- tetragonal TaVSi [P4/nmm, no. 129], (100) surface plane, 12.3 Å thick: DFT-PBEsol surface formation energy 3.0 J/m^2
- rhombohedral ordered ScSe0.5S0.5 [R3m, no. 160], (11-20) surface plane, 7.3 Å thick: r²SCAN+rVV10 surface formation energy 1.4 J/m^2
- Mg2Pd3Zn4 [C2/m], (010) surface, 5.9 Å film: MS-PBEl (remark: doubtful: it includes the strain energy of another functional's geometry) surface formation energy 1.3 J/m^2
- hexagonal HfNiGa [P-62m, no. 189], (10-10) surface plane, 5.9 Å thick: DFT (r2SCAN) surface formation energy 2.4 J/m^2
- hexagonal Y3NiGa3Sn2 [P-62m, no. 189], (10-10) surface plane, 6.2 Å thick: hybrid DFT (HSE06) (remark: doubtful: it includes the strain energy of another functional's geometry) surface formation energy 0.9 J/m^2
- Ir4Zn5 [I4/mmm], (110) surface, 16.9 Å film: HSEsol (remark: doubtful: it includes the strain energy of another functional's geometry) surface formation energy 2.7 J/m^2
- cubic Mn3Ir [Pm-3m, no. 221], (111) surface plane, 8.2 Å thick: hybrid DFT (HSE06) (remark: doubtful: it includes the strain energy of another functional's geometry) surface formation energy 3.1 J/m^2
- orthorhombic ordered Cd0.5Hg0.5S [Pna2_1, no. 33], (100) surface plane, 3.6 Å thick: DFT-PBEsol surface formation energy 0.2 J/m^2
- HgGeSb2 [I-42d], (110) surface, 6.7 Å film: DFT (LDA) (remark: doubtful: it includes the strain energy of another functional's geometry) surface formation energy 0.6 J/m^2
- rhombohedral KBiTe2 [R-3m, no. 166], (10-10) surface plane, 6.5 Å thick: DFT (r2SCAN) surface formation energy 0.5 J/m^2
- orthorhombic CaAuIn [Pnma, no. 62], (100) surface plane, 14.6 Å thick: r²SCAN+D4 surface formation energy 1.0 J/m^2
- orthorhombic Nb4Pt [Fmmm, no. 69], (100) surface plane, 3.4 Å thick: hybrid DFT (HSE06) (remark: doubtful: it includes the strain energy of another functional's geometry) surface formation energy 2.6 J/m^2